DFT results

double perovskite TaLa$_{2}$LiO$_{6}$; HSE06; calculated smallest direct band-gap energy E$_{g}$,dir 5.64 eV